Simulation summary

## baddeleyite (ZrO2), defect pair of zirconium-site lanthanum and zirconium-site titanium, charge 0, spin 1/2, about C1 symmetry, nucleus: Zr with 7 O at 2.02 to 2.36 Å, 2.18 Å from the atom with the most spin
PBEsol on HSE06 geometries results
remark: a lower, rearranged state exists; the isotropic part is numerically unsure by about 3 MHz; the isotropic part lacks core polarization
⁹¹Zr isotropic hyperfine coupling constant: 9.36 MHz